compound & space group & case & functional & remark & result & experiment \\
\hline
Na4SeSO8 & F222 & Cl atom occupying an O lattice site (4-fold site), 1 in 16 & AM05 & - & net spin moment of the cell 1 μB; largest spin moment on one atom 0.196 μB & - \\
Mg3O2Se & P-3m1 & (11-20) facet, 5.0 Å film & DFT-PBE & - & surface energy 0.8 J/m2 & - \\
ZnMg3O4 & P21/m & F atom occupying an O lattice site (next to 3 Mg and 3 Zn), 1 in 16 & DFT-PBE & - & lattice constant a 5.281 Å; lattice constant b 3.039 Å; lattice constant c 10.12 Å; mean distance from the doped site to its 6 nearest neighbours 2.263 Å; change in volume per atom 2.530 % & - \\
Ta2O5 & Pmmn & (010) surface, 19.7 Å film & DFT-PBE & - & surface energy 0.6 J/m2 & - \\
W3MoS8 & P-6m2 & neutral S vacancy (site 2 of 4), 48-atom cell, from the pure elements & PBE+D3(BJ) & - & formation energy 3.5 eV & - \\
AlGaN2 & - & film, in (100) orientation,, about 10 Å thick ({11-20} on the underlying hexagonal axes), with Sb for the outermost Al & PBE+D3 & - & calculated smallest direct gap 2.325 eV & - \\
GaAl2In3N6 & C2/m & - & DFT-PBE & - & density 6.988 g/cm³; mean distance to the nearest neighbour 2.160 Å; lattice constant a 5.419 Å; lattice constant b 9.381 Å; lattice constant c 5.471 Å; β of the conventional cell 109.3 ° & - \\
BaSrZr2O6 & Imm2 & - & SevenNet-l3i5 (machine-learned potential) & - & highest zone-centre vibration of the computed cell 771.9 cm⁻¹ & - \\
Ge3C & P3m1 & (11-20) facet, 5.4 Å film & DFT (LDA) & - & density of states within about 0.2 eV of the Fermi level 0.178 states/eV per atom & - \\
PdIn2Cu3Ag3Co3 & P3m1 & - & MS2 & doubtful: it includes the strain energy of another functional's geometry & energy of mixing from CoAgCuIn and CoAgCuPd in the P3m1 structure -37.27 meV/atom & - \\
Sb4SeTe5 & P2/m & nanosheet, 3 layers & PBE+D3(BJ) & doubtful & cleavage energy 0.4 J/m2 & - \\
SnPb3O4 & I4mm & sheet, 1 layer & r2SCAN+rVV10 & - & cleavage energy 0.4 J/m2 & - \\
Hf2ZrS2Se4 & P3m1 & As substituting for Se (site 3 of 4), 1 in 16 & DFT (LDA) & doubtful & net spin moment of the cell 0.000 μB; largest spin moment on one atom 0.000 μB & - \\
Lu2Si4TaNbO16 & P-4m2 & neutral O monovacancy (site 2 of 4), 24-atom cell, from the pure elements & rSCAN & doubtful: it includes the strain energy of another functional's geometry & formation energy 5.9 eV & - \\
spinel tin nitride & Fd-3m & neutral Sn monovacancy (6-fold site), 28-atom cell, Sn-rich & DFT-PBEsol & doubtful & formation energy 7.9 eV & - \\
Ge2BiSbTeSe4 & Cm & - & r2SCANh & doubtful: it includes the strain energy of another functional's geometry & energy of mixing from Ge2BiSbTe5 and Ge2BiSbSe5 in the Cm structure 1.802 meV/atom & - \\
AlGa2In2As5 & R3m & (11-20) facet, 6.3 Å film & HSEsol & - & ionization energy 5.5 eV & - \\
Pd4Y3 & R-3 & Ni atom occupying a Pd lattice site (site 2 of 3), 1 in 16 & DFT-PBEsol & - & density of states within about 0.4 eV of the Fermi level 0.517 states/eV per atom & - \\
SnSi4C5 & P3m1 & - & DFT (LDA) & - & lattice constant a 3.160 Å; lattice constant c 13.00 Å & - \\
AlCoO3 & R-3 & (10-11) facet, 7.9 Å film & SCAN & - & calculated smallest direct gap 1.086 eV & - \\
NbTaTe8 & P422 & (100) facet, 6.6 Å film & DFT-PBE & - & work function 4.7 eV & - \\
Ga2In2SbAs3 & R3m & - & HSE03 & - & calculated gap between filled and empty levels 0.000 eV & - \\
BaPCl & Cc & (010) facet, 4.7 Å film & DFT-PBEsol & - & calculated smallest direct gap 1.164 eV & - \\
GeSi5 & P3m1 & - & DFT-PBE & - & lattice constant a 3.877 Å; lattice constant c 19.24 Å & - \\
NiSi2P3 & Imm2 & - & optB86b-vdW & - & density of states within about 0.2 eV of the Fermi level 0.236 states/eV per atom & - \\
Zn2STe & P3m1 & neutral Zn monovacancy (next to 3 S and 1 Te), 36-atom cell, from the pure elements & DFT-PBEsol & doubtful & formation energy 1.7 eV & - \\
AgScCs2Cl6 & Fm-3m & neutral Ag-on-Cs antisite defect, 30-atom cell & DFT-PBEsol & - & mean outward shift of the defect site's first shell of neighbours -0.024 Å; largest shift of a host atom 0.845 Å & - \\
Nb (niobium) & - & neutral monovacancy, 32-atom cell, from the pure elements & GFN1-xTB (tight binding) & - & formation energy 0.6 eV & Nb (bcc, Im-3m): vacancy formation energy 2.65 eV \\
Pb4SnS2Se3 & R-3m & (11-20) surface, 4.3 Å film & DFT-PBE & - & ionization energy 4.6 eV & - \\
Zn2MgO3 & P3m1 & N atom occupying an O lattice site (site 3 of 6), 16.7% N & DFT-PBEsol & - & net spin moment of the cell 0.950 μB; largest spin moment on one atom 0.314 μB & - \\
W2MoS3Se3 & Cm & - & PET-OMat-S+D3(BJ) (machine-learned potential) & - & formation energy -0.8 eV/atom & - \\
LiI & - & (110) film, about 10 Å thick & DFT-PBEsol & - & lattice constant a 4.174 Å; lattice constant b 5.902 Å; mean distance to the nearest neighbour 2.834 Å; height between the outermost atoms 8.481 Å & - \\